compound & symmetry & system & theory & result \\
\hline
ordered Hg$_{0.5}$Zn$_{0.5}$O & R3m, #160 & - & DFT (LDA) & average volume per atom 13.7 Å³ per atom \\
cadmium chromium aluminum oxide CdCr$_2$Al$_2$O$_7$ & C2/c, #15 & - & PBE+U & maximum spin magnetic moment on a single atom 2.930 μB \\
Ni4Bi3Sb & P-6m2 & - & DFT-PBEsol & average DOS within approximately ±0.4 eV of the Fermi level 0.601 states/eV per atom \\
cadmium tin magnesium oxide Cd$_2$SnMgO$_4$ & Pmm2, #25 & biaxially strained by -0.8% in the (001) plane & DFT-PBE & average volume per atom 16.3 Å³ per atom \\